According to HSE06 hybrid DFT, alpha-strontium metasilicate (No. 15) has a theoretical direct band gap of 6.53 eV and a theoretical E_g^SOC of 6.47 eV. At the HSE06 hybrid DFT level, VBO4 (I-4) shows a theoretical direct band gap of 4.55 eV. According to HSE06 hybrid DFT, Ca5Sb2Te2 (No. 64) has a theoretical direct band gap of 1.31 eV. According to HSE06 hybrid DFT, AlSiCN (No. 29) has a theoretical direct band gap of 4.34 eV. At the r2SCAN+rVV10 level, 1T-platinum disulphide shows a theoretical direct band gap of 1.03 eV. According to HSE06 hybrid DFT, NpCuTe2 (No. 14) has a theoretical direct band gap of 0.95 eV. According to HSE06+D3, LiCd2InTe4 (I-42m) has a theoretical direct band gap of 2.14 eV, a ρ_calc of 5.54 g/cm^3 and a ΔE vs. competing phases of -1 meV atom⁻¹. In the lab, BeAl2O4 (Pnma) shows a band gap of 9.0 eV (approximate value). At the HSE06 hybrid DFT level, chrysoberyl (beryllium aluminium oxide) shows a theoretical direct band gap of 8.34 eV.